Computed values

When the neutral Asᵢ defect in ordered InP₀.₂₅As₀.₅Sb₀.₂₅ [I-4] (32-atom supercell) is calculated with DFT (PBEsol) (remark: doubtful), the net spin magnetization integrated over the cell is 0.184 Bohr magnetons and the maximum site-projected spin moment is 0.041 Bohr magnetons.
We ran PET-MAD-S 1.6 (machine-learned potential) on a neutral Se vacancy (next to 3 Ba and 3 La) in BaLa2Se3 [P-3m1] (24-atom cell, from the pure elements) and found that its formation energy is 5.08 eV.
We ran hybrid DFT (HSE06) on a 2D sheet of PdSnSe₃ (remark: doubtful: the average over energy may be far from the value at the Fermi level itself, and can even change the other way) and found that its mean density of states in a window of roughly ±0.4 eV centred on EF is 0.315 states/eV per atom.
When the (001) Co₃PtNi₂ surface [I4₁/amd] (5.3 Å slab) is calculated with SOGGA (remark: doubtful: it includes the strain energy of another functional's geometry), the surface energy per unit area is 3.05 J/m2.